With MACE-MPA-0 (machine-learned potential), we obtain for HfZrIr3Ni3 (Pmm2) (1 + 1 superlattice) a G_Hill of 114.8 GPa, a modulus of elasticity (Hill average) of 293.1 GPa, an ω_max(Γ) of the simulation cell of 222.9 cm^-1, a Poisson's ratio (Voigt–Reuss–Hill average) of 0.277, an isotropic aggregate V_P of 5.056 km s⁻¹ and a transverse sound velocity v_t of the polycrystalline aggregate of 2.810 km s⁻¹.